First-principles data

Rh5NiFe2 in I4/mmm, tetragonal; DFT (r2SCAN); elastic shear modulus 108 GPa; Young's modulus (Y) 279 GPa; transverse contraction ratio 0.30; ρ 10.8 g/cc; bulk modulus 228 GPa; universal anisotropy factor AU 1.0
C10H8N2O8 in P21/c, monoclinic; r2SCAN+rVV10; elastic tensor component C11 39.7 GPa; elastic tensor component C12 30.8 GPa; elastic tensor component C13 15.7 GPa; elastic tensor component C22 59.9 GPa; elastic tensor component C23 12.0 GPa; elastic tensor component C33 30.8 GPa
C10H12Cl2CuO6 in C2/c; r2SCAN+rVV10; valence-band hole effective mass at an angle of 2° to c 8.1 mₑ
Na2TlTbCl6 in R3; r2SCAN+rVV10 shifted to the HSE06 gap; long-wavelength refractive index 1.75; high-frequency dielectric constant ε∞ 3.07; refractive index n (λ = 589 nm) 1.79; zero-frequency electronic birefringence Δn(0) 0.014; refractive-index anisotropy at 589 nm 0.014; Abbe coefficient 32
RbFeBr3 in P-1; r2SCAN+U+rVV10; m*_DOS (electrons) 15 mₑ; conduction band effective density of states Nc at 300 K 1.4e+21 cm⁻³; energy of the next same-spin conduction band above the lowest conduction band 0.00 eV; mdh* 26 mₑ; valence-band effective DOS at 300 K 3.3e+21 cm⁻³; splitting between the top valence band and the next same-spin band 0.00 eV
CsGaBr4 in Pnma; hybrid DFT (HSE06); theoretical Eg^dir 4.74 eV; theoretical fundamental gap including spin–orbit effects 4.67 eV
SnGe3S4 in Pm, monoclinic; r2SCAN+rVV10; conduction-band effective mass 0.64 mₑ
zinc succinate in C2, monoclinic; DFT (r2SCAN); E_f -0.81 eV per atom
Ga2RhMg in P21/c, monoclinic; DFT (r2SCAN); small-sphere absorption in water over the 400–700 nm range 13 μm²/μm³; small-sphere absorption in water over the 700–1350 nm range 5.2 μm²/μm³
IrRuO4 in I41md, tetragonal; DFT (r2SCAN); Re(ε) at 633 nm -1.9; dielectric loss factor ε″ at 633 nm wavelength 6.7
Pt3Pd6CaSr2 in R-3m, rhombohedral; DFT (r2SCAN); Pd–Pt nearest-neighbor distance 2.67 Å; Sr–Pd nearest-neighbor distance 3.12 Å; Ca–Pt nearest-neighbor distance 3.14 Å
Th2AcGeN5 in I4/mcm, tetragonal; r2SCAN shifted to the HSE06 gap; direct optical absorption onset E_onset at 1 μm⁻¹ 2.81 eV; theoretical absorption onset energy minus bandgap 0.04 eV; direct optical absorption onset E_onset at 10 μm⁻¹ 3.73 eV; α_direct at λ = 589 nm 0.00 per μm; ideal solar cell efficiency for a 0.5 μm thick absorber with direct absorption only 5.6 %